Computed values

formula & system & functional & remark & result \\
\hline
pristine copper (100) substrate & I atom (bonded to 4 Cu of the surface; one of 2 alike) of reacted SiH2I2 (split into SiH2 (on Cu) and 2 × I (on Cu)), 0.99 nm⁻² coverage & r²SCAN+rVV10 & other products may be lower & shortest I(adsorbate)–Cu(surface) bond length 2.60 Å; d_max(I–Cu) to the surface 2.83 Å; z coordinate relative to the highest non-hydrogen atom of the slab without adsorbate 2.1 Å \\
bare zinc-blende ZnS(110) & C atom (bonded to 2 O and C) of intact adsorbed acetic acid, coverage 0.82 per nm² & PBEsol ΔSCF on r²SCAN+rVV10 geometries & not checked against measurements; less sure, as electrons probably drifted into a level that the hole pulls down & C 1s BE shift (reference: C attached to C and 2 O in AcOH vapor) -0.88 eV \\
single Cl-for-O substitution in a low-density model of amorphous InGaZnO4 at 5.24 g/cm³ & O site, d(O–Zn) = 1.99, 2.00 Å and d(O–In) = 2.05, 2.16 Å in the pristine structure & DD-PBE0 & a learned potential made the glass; not checked against measurements; one site in one model; includes a lasting rearrangement of the glass & Fermi level, counted upwards from the conduction band minimum, at which the ion takes two electrons and parts into a neutral O vacancy and a distant ion (charge +1) -0.24 eV \\
wurtzite gallium nitride & S–Cd complex (S_N–Cd_Ga), lowest-energy configuration for each charge state & DD-r²SCAN & not checked against measurements & relaxation volume ΔV_rel of the +1 charge state, Fermi energy at the valence band edge 20.3 Å^3; relaxation volume for q = +1, E_F at the CBM 26.3 Å^3; sensitivity of the defect formation energy to biaxial tensile strain in the (001) plane, charge state +1, electron chemical potential at the VBM -380 meV/%; strain sensitivity of the defect formation energy under [100] uniaxial tensile stress, signed minimum over orientations (q = +1, Fermi level at VBM) -149 meV/%; max ∂E_form/∂ε for [100] uniaxial stress, tension positive, maximum taken over orientations, charge state q = +1, ε_F = VBM -98 meV/% \\
transition state of the gas-phase ligand exchange Cu(P(CH3)3)Cp + Al(CH3)3 → Cu(P(CH3)3)(CH3) + Al(CH3)2Cp & elementary reaction 1 of 2 in the spin-singlet route & ωB97X-D3(BJ) & - & distance between the Al and C atoms that become bonded in the reaction 2.41 Å; Mayer bond order (MBO) of the Al–C bond created during the reaction 0.43 \\
organosilicate glass (SiCOH) with 25% of the bridging O atoms replaced by CH2 (Si32C16O48H32 supercell) & reaction Si-O + H2S → Si-SH + H-O of one molecule with one Si-O bond, scission of one 1.63 Å bond chosen for its low-lying transition state, with 3 O and 1 C around the attacked silicon and 2 Si subtending 138° at the leaving oxygen & r²SCAN on r²SCAN+rVV10 geometries & barely checked against measurements; the glass is a bond-switching model; probably about 0.2 eV too low, to judge by coupled cluster on molecules & energy of the transition state with respect to the separated reactants (free molecule and glass) 1.81 eV; barrier height from the molecule's lowest-energy configuration adjacent to the bond 1.98 eV \\
B- and P-doped silica glass with B:P:Si = 3:2:14 (simulated as Si28B6P4O75) & reaction B-O + HBr → B-Br + H-O of one molecule with one B-O bond, for cleavage of one typical 1.36 Å bond between the B under attack (bound to 3 O) and the departing O (bound to 1 B and 1 Si, bond angle 137°) & r²SCAN+rVV10 & the glass is a bond-switching model; the attacked bond doesn't fully break & transition-state ΔZPE with respect to the free molecule and the bare glass 0.00 eV; zero-point energy correction to the reaction energy (relative to the free gas and the empty glass) 0.12 eV \\
pristine (111) facet of Pt & ordered monolayer of the carboxylic acid C12H25NO2 (R-COOH → RCOO* + ½ H2, R = 11-aminoundecyl), surface density 5 molecules per nm², 1 in each cell & BEEF-vdW on rev-vdW-DF2 geometries & this kind of calculation missed its lab check; such changes were mostly too negative & work-function modification Δϕ due to the coating -2.10 eV \\